Calculated properties

Q: What does r2SCAN+DMFT at 600 K with a fixed double counting, paramagnetic, from the conductivity under 0.5 eV give for InCo₂Nd in Pmma?
A: The plasma energy from the DMFT conductivity integrated up to 0.5 eV is 4.26 eV.

Q: What does PBEsol give for AlGaP₂ in P4̄m2 (temperature: 300, grain: 20)?
A: The lattice thermal conductivity along the most conductive direction at 300 K from the Boltzmann transport equation with PBEsol is 49.41 W/mK, the PBEsol-BTE mean phonon thermal conductivity at 300 K neglecting phonon-isotope scattering is 47.17 W/mK, the four-phonon scattering fraction for heat-carrying phonons at 300 K (BTE, PBEsol) is 7.1 %, the mean free path at which the normalised cumulative κ_ph reaches 0.5 at 300 K in PBEsol BTE calculations is 484.7 nm, the phonon thermal conductivity in the a direction at 300 K from the BTE with PBEsol force constants is 49.41 W/mK and the κ_L along b at 300 K (BTE, PBEsol) is 49.41 W/mK.

Q: What does r2SCAN give for In₃Sr₄ in R3̄?
A: The crystal density is 4.68 g/cm^3, the energy relative to the most stable decomposition products is 46 meV/atom, the atomization energy per atom is 2.51 eV/atom and the density of states at the Fermi energy is 0.59 per eV per atom.

Q: What does Meep, on r2SCAN with the gap of HSE06 give for potassium tellurite in P3̄?
A: The flat-lens zone efficiency η under 532 nm illumination is 14 %.

Task: estimate the HSE06+D3 result for ZrPbS₃ in Pnma.
Answer: ΔE_f -1.3 eV/atom

Q: What does r2SCAN give for titanium diarsenide in Pnnm?
A: The total magnetic moment per atom is 0.0 μ_B/atom.

Q: What does r2SCAN+U give for MoTlCs₂F₆ in Fm3̄m (anion: F)?
A: The hydrolysis energy (forming HF) is 0.48 eV per H₂O.

Q: What does r2SCAN give for a (011) slab of Pd₂Ca₂Ge in Fdd2?
A: The specific surface energy is 1.0 J/m².

Task: estimate the r2SCAN result for MnCa₄O₅ in R3̄m (temperature: 300, grain: 50) (remark: without scattering by spins).
Answer: largest eigenvalue of κ_lat (r2SCAN, phonon BTE, T = 300 K) 6.45 W/mK, κ_L (avg., isotopically pure, 300 K, r2SCAN-BTE) 5.52 W/mK, lattice thermal conductivity along the a axis at 300 K from the Boltzmann transport equation with r2SCAN 6.45 W/mK, κ_lat,b (300 K, BTE, r2SCAN) 6.45 W/mK and lattice thermal conductivity along the c axis at 300 K (BTE, r2SCAN) 3.46 W/mK

Task: estimate the perturbation theory (r2SCAN) result for InCdSbTe in Pmn2₁ (temperature: 600, bands: hse06, carriers: electrons, doping: 19).
Answer: ε_∞ (AMSET input) 10.6

Q: What does Boltzmann equation in r2SCAN give for BaDy2PdO5 in P4/mbm?
A: The wave-like tunneling fraction of the lattice thermal conductivity at 300 K from the Boltzmann transport equation with r2SCAN is 14.22 %, the κ_ph anisotropy ratio (max/min, 300 K, r2SCAN-BTE) is 1.33, the lowest directional κ_L at 300 K (r2SCAN) is 2.90 W/mK, the mean relative spectral width of the phonon modes at 300 K from Boltzmann transport theory at the r²SCAN level is 3.06 % and the average κ_L at 300 K (BTE, r2SCAN) is 3.22 W/mK.

Task: estimate the r2SCAN result for RhSrGe₂ in Cmcm.
Answer: volume per atom 21 Å^3/atom

Q: What does r2SCAN give for Pd₄GdBaSi₄ in P4/mmm?
A: The ΔE_f is -0.8 eV/atom.

Task: estimate the r2SCAN+rVV10 result for hafnium oxide in Pbcn.
Answer: crystal density 9.59 g/cm^3, energy relative to the most stable decomposition products 36 meV/atom and atomization energy per atom 7.96 eV/atom
In experiments on HfO2 (phase not stated), the cohesive energy is 7.815 eV per atom (heats of formation). In experiments on HfO2 (tetragonal, P42/nmc), the density is 10 g/cm³.

Q: What does r2SCAN+rVV10 give for SnGaLa in P3m1?
A: The volume per atom is 27 Å^3/atom.

Q: What does strained cells' levels (r2SCAN, without spin-orbit coupling) give for Cd₂K₃SbO₆ in C2/m (temperature: 300, bands: hse06, carriers: electrons, doping: 19)?
A: The deformation potential constant E_1 for electrons is 4.5 eV.

Task: estimate the r2SCAN result for rhombohedral MoLu₆O₁₂ in R3̄ (temperature: 300).
Answer: largest eigenvalue of κ_lat (r2SCAN, phonon BTE, T = 300 K) 3.52 W/mK, κ_L (avg., isotopically pure, 300 K, r2SCAN-BTE) 3.11 W/mK, four-phonon contribution to the total scattering rate of heat-carrying phonons at 300 K (BTE, r2SCAN) 15.0 %, mean free path above which phonons carry half of the heat at 300 K (Boltzmann transport, r²SCAN) 36.0 nm, lattice thermal conductivity along the a axis at 300 K from the Boltzmann transport equation with r2SCAN 2.90 W/mK and κ_lat,b (300 K, BTE, r2SCAN) 2.90 W/mK

Task: estimate the r2SCAN result for gallium arsenate in P2₁/c.
Answer: shear modulus of elasticity 131 GPa and E-modulus 329 GPa

Task: estimate the Boltzmann equation in r2SCAN+rVV10, with In's mass set to 69.7 result for In₂Mg₂S₅ in P3̄m1 (temperature: 300, mass of: In, mass: 69.7).
Answer: directionally averaged κ_L at 300 K from the r2SCAN phonon BTE with one element's mass altered 6.16 W/mK, largest principal value of the r2SCAN BTE lattice thermal conductivity tensor at 300 K with the mass of one element artificially altered 8.52 W/mK, κ_lat along the lowest-conductivity axis (T = 300 K, BTE, r²SCAN, mass of one atomic species changed) 1.45 W/mK, κ_lat anisotropy ratio (max/min) at 300 K from the r2SCAN phonon BTE with mass substitution on a single element 5.87, orientationally averaged lattice thermal conductivity κ_l at 300 K with monoisotopic elements and mass substitution on one species (Peierls–Boltzmann equation, r2SCAN) 6.21 W/mK and mean fractional linewidth ⟨Γ/ω⟩ at T = 300 K from the phonon BTE (r2SCAN, one element assigned a different mass) 2.42 %

Q: What does r2SCAN+U, harmonic give for barium cuprate in P4/mmm?
A: The r2SCAN+U frequency of the lowest zone-center optical mode (imaginary reported as negative) is 138 cm⁻¹, the highest zone-centre mode frequency from r²SCAN+U, neglecting LO–TO splitting is 430 cm⁻¹, the lowest phonon frequency at cell-doubling wave vectors (r2SCAN+U, negative if imaginary) is 70 cm⁻¹, the largest imaginary phonon frequency (r2SCAN+U, reported as negative, 0 if none) is 0 cm⁻¹, the phonon ω_max (r2SCAN+U) is 521 cm⁻¹ and the centroid of the r2SCAN+U phonon DOS is 235 cm⁻¹.

Q: What does DD-RSH-CAM give for Ti₂Sc₂O₇ in Fd3̄m?
A: The calculated band gap is 4.8 eV.

Q: What does r2SCAN, with HSE06's ε∞ give for K2V3O8 in P4bm?
A: The highest Γ-point phonon frequency including LO–TO splitting is 1051 cm⁻¹.

Q: What does Boltzmann equation in r2SCAN, with Mg's mass set to 65.4 give for ZnCdMg₂Se₄ in I4̄2m (temperature: 300, mass of: Mg, mass: 65.4)?
A: The directionally averaged κ_L at 300 K from the r2SCAN phonon BTE with one element's mass altered is 7.63 W/mK, the largest principal value of the r2SCAN BTE lattice thermal conductivity tensor at 300 K with the mass of one element artificially altered is 7.87 W/mK, the κ_lat along the lowest-conductivity axis (T = 300 K, BTE, r²SCAN, mass of one atomic species changed) is 7.16 W/mK, the κ_lat anisotropy ratio (max/min) at 300 K from the r2SCAN phonon BTE with mass substitution on a single element is 1.10, the orientationally averaged lattice thermal conductivity κ_l at 300 K with monoisotopic elements and mass substitution on one species (Peierls–Boltzmann equation, r2SCAN) is 7.85 W/mK and the mean fractional linewidth ⟨Γ/ω⟩ at T = 300 K from the phonon BTE (r2SCAN, one element assigned a different mass) is 1.10 %.

Task: estimate the optB86b-vdW result for CrB-type YGe in Cmcm.
Answer: ΔE_f -1.0 eV/atom

Task: estimate the r2SCAN result for SbO2F in Cc.
Answer: calculated direct band gap 2.26 eV

Q: What does r2SCAN give for ZnCu₄Pt₃ in Immm?
A: The crystal density is 14.26 g/cm^3, the energy relative to the most stable decomposition products is 25 meV/atom, the atomization energy per atom is 4.51 eV/atom and the density of states at the Fermi energy is 0.32 per eV per atom.

Q: What does r2SCAN give for CoBiTeO₆ in P3̄1c?
A: The volume per atom is 12 Å^3/atom.

Q: What does r2SCAN give for a (101̄7) slab of Hf₅N₂ in R3̄m?
A: The WF is 4.1 eV.

Task: estimate the r2SCAN+rVV10 result for In₃SbTe₃ in Cm.
Answer: ΔE_f -0.3 eV/atom

Q: What does DD-RSH-CAM with spin-orbit coupling give for BeZn₄S₅ in I4̄?
A: The calculated excess of the smallest direct bandgap over the fundamental bandgap at the DD-RSH-CAM level is 0.00 eV.

Task: estimate the r2SCAN+rVV10 result for a (101) slab of nitrous oxide in Pnma.
Answer: ionization energy 8.8 eV

Q: What does Ziman's formula (on r2SCAN's electron-phonon coupling, with PBEsol's spin-orbit correction) give for Hf2CN in R-3m?
A: The d ln ρ_e-ph/dT at T = 300 K (r2SCAN, SOC-corrected where applicable) is 0.457 % per K.